Computed values

At the HSE06 level, PaU4O10 (I4/m) shows a calculated bandgap of 0.0 eV.

According to r2SCAN+U shifted to the HSE06 gap, CoCuRb2F6 (No. 65) has a n (E ∥ a, λ = 589 nm) of 1.66, a refractive index along the b axis at 589 nm of 1.54 and a n (E ∥ c, λ = 589 nm) of 1.65.

At the r2SCAN level, Cu2Na2Se3 (No. 12) shows a CIELAB lightness of 47, an a* of 7, a CIELAB b* of 7 and a CIELAB chroma of 10.

According to r2SCAN, MgScY2N (No. 123) has an average Y Bader charge of 1.24 e, an average Sc Bader charge of 1.00 e, an average Mg Bader charge of -1.39 e and an average N Bader charge of -2.10 e.

At the r2SCAN level, AgNi3Si6 (No. 166) shows an average interband contribution to Im(ε) in the 800–2500 nm range of 18.

At the r2SCAN level, Mg2Pt3Al9 (Cmcm) shows an average Mg Bader charge of 1.62 e, an average Pt Bader charge of -4.81 e and an average Al Bader charge of 1.24 e.

According to r2SCAN, GaTi8C4 (No. 87) has a C11 of 208 GPa, a C12 of 150 GPa, a C13 of 79.3 GPa, a C33 of 346 GPa, a C44 of 108 GPa and a C66 of 98.0 GPa.

According to r2SCAN, Pu3TlCs4O12 (No. 12) has a cell volume per atom of 18 Å³ per atom.

At the r2SCAN level, Ni3Zr (No. 166) shows a real dielectric function ε1(633 nm) of 10 and an Im(ε) at 633 nm of 36.

At the r2SCAN level, CaNi2B2 (C2/c) shows an unscreened free-carrier plasma energy ħω_p of 2.54 eV, a smallest principal Drude plasma energy ħω_p of 1.48 eV, a lowest-energy plasmon of 16.06 eV, a plasmonic quality factor −ε1/ε2 at 633 nm of 0.05, an αs (opaque sample) of 43 % and a T_lum (film thickness 10 nm) of 29 %.

According to r2SCAN+U, MgNiF4 (I41md) has a conduction-band effective mass parallel to the ab plane of 4.3 mₑ and a c-axis electron effective mass of 6.2 mₑ.

At the r2SCAN+rVV10 level, SnLiSbCl6 (No. 149) shows a Vzz(Sb) of 1.20 ×10²¹ V/m², a quadrupole asymmetry parameter for antimony of 0.00, a Sb quadrupolar coupling magnitude of 15.7 MHz, a highest pure quadrupole resonance frequency of antimony of 4.71 MHz, a Vzz(Cl) of 11.1 ×10²¹ V/m² and a quadrupole asymmetry parameter for chlorine of 0.67.

At the r2SCAN+U level, V4O7F5 (No. 1) shows an energy above the convex hull of 17 meV/atom and a D_calc of 3.52 g cm⁻³.

According to r2SCAN, Ti2V2W3 (R-3m) has a net spin moment of 0.5 μ_B/atom.

At the r2SCAN level, Pt3Sb2 (No. 164) shows a density of states at the Fermi level with spin-orbit coupling of 0.39 per eV per atom.

According to HSE06, IrBaTeO6 (No. 149) has a largest absolute integrated magnetization in any Ir atomic sphere of 0.48 μ_B and a largest absolute integrated magnetization in any O atomic sphere of 0.11 μ_B.

According to r2SCAN, InCo3Ge2 (No. 191) has a cell volume per atom of 15 Å³ per atom.

According to r2SCAN+rVV10, CeSrK2Te4 (No. 10) has an average K Bader charge of 0.80 e, an average Sr Bader charge of 1.47 e, an average Ce Bader charge of 1.73 e and an average Te Bader charge of -1.20 e.

According to r2SCAN, Au3Pt2Sr8 (No. 65) has a cell volume per atom of 32 Å³ per atom.

At the r2SCAN+U level, WBa2F8 (No. 12) shows a net spin moment of 0.2 μ_B/atom.

According to r2SCAN, CoMgSb (No. 129) has a Vzz(Mg) of -0.47 ×10²¹ V/m², a quadrupole asymmetry parameter for magnesium of 0.00, a Mg quadrupolar coupling magnitude of 2.25 MHz, a highest pure quadrupole resonance frequency of magnesium of 0.676 MHz, a Vzz(Co) of -2.46 ×10²¹ V/m² and a quadrupole asymmetry parameter for cobalt of 0.00.

According to r2SCAN+U, MnAg3F6 (No. 14) has an Ag 4d orbital occupancy per atom of 9.9, an Ag 4d-band center vs. VBM (occupied states) of -1.43 eV, a Mn 3d orbital occupancy per atom of 4.8, a Mn 3d-band center vs. VBM (occupied states) of -4.24 eV, a F 2p orbital occupancy per atom of 5.7 and a F 2p-band center vs. VBM (occupied states) of -4.59 eV.

At the r2SCAN+U level, Tl2MgVF6 (Fm-3m) shows a hole effective density of states (Nv) at 300 K of 4.6e+21 cm^-3, an energy separation to the next valence band of the same spin of 0.00 eV and an energy separation between the spin-up and spin-down valence-band maxima of 2.70 eV.

According to r2SCAN, DyLiGe (No. 189) has a minimum lithium–germanium bond distance d_min of 2.68 angstrom and a minimum dysprosium–germanium bond distance d_min of 2.98 angstrom.